Computed values

1. TiNb₂RuN₄ (P-3m1): HSE06 hybrid DFT calculated electronic band gap 0.0 eV
2. aluminum sulfide (Al₂S₃) (C2/m): HSE06 hybrid DFT calculated electronic band gap 2.5 eV; vs measured: Al2S3 (α, P61): band gap = 4.1 eV (300 K)
3. Ca₂AgGaTe₄ (I-42m): mBJ calculated electronic band gap 2.0 eV
4. Hf₂ZnGa₃ (R-3m): HSE12s+SOC calculated electronic band gap 0.0 eV
5. MgHg₃O₄ (I4/mmm): r2SCAN meta-GGA calculated electronic band gap 0.0 eV
6. Ag2CdGeS2Te2 (Fmm2): HSE06 hybrid DFT calculated electronic band gap 0.5 eV
7. In2Ga6Se7S (P3m1), +1% biaxial strain in the (0001) plane, other dimensions held: CAM-B3LYP calculated electronic band gap 3.8 eV
8. gallium nitride (GaN), under +2.25% shear between [11-20] and [1-100]: HSE06 hybrid DFT calculated electronic band gap 3.1 eV; vs measured: unstrained GaN (wurtzite, P63mc): band gap = 3.39 eV (298 K)
9. MgLaCu2 (Fm-3m), +2.4% biaxial strain in the (111) plane: r2SCAN+SOC calculated electronic band gap 0.0 eV
10. zinc silicon nitride (ZnSiN₂) (R-3m), under uniaxial strain of +1% in the [11-20] direction: DFT-LDA calculated electronic band gap 2.0 eV
11. zinc silicate (Zn₂SiO₄) (I-42m): HSE06 hybrid DFT calculated electronic band gap 4.5 eV; vs measured: Zn2SiO4 (willemite, R-3): band gap = 5.4 eV
12. MgCdSeS (Pmm2): r2SCAN0 calculated electronic band gap 2.7 eV